According to r2SCAN ΔSCF on r2SCAN+rVV10 geometries, a surface N atom (bonded to 3 H and Al; accepting an H bond from N, donating an H bond to F, donating 2 H bonds to N; level with the adsorbate-free surface's top heavy atom) beside reacted HF (split into F (on Al) and H (on N)) on AlN(0001) slab with a mixed top termination of 75% Al–NH2 and 25% Al–NH3 (adsorbed at an areal density of 1.00/nm²) (remark: its lab check passed, but had no case like this; the slab has an unscreened polarization field; other products may be lower) has a final-state (screening) part of the N 1s shift (relative to the substrate's own line) of 1.30 eV.